First-principles data

## α-cristobalite SiO$_2$(101) with a single-silanol density of 4.9 nm⁻², reaction O-H* + SnMe(NMe2)3 → O-SnMe(NMe2)2* + HNMe2 (first ligand exchange), simulation cell of area 1.63 nm²
HSE06-D3(BJ)//r2SCAN+rVV10 results
remark: not checked against measurements
adsorption energy before reaction (negative if bound): -1.42 eV
reaction energy (from the separated reactants to the separated products): -1.45 eV
reaction energy (from the separated reactants to the separated products, at the best site found): -1.52 eV
reaction energy (from the separated reactants to the adsorbed products, before desorption): -1.88 eV
desorption energy of the gaseous product: 0.43 eV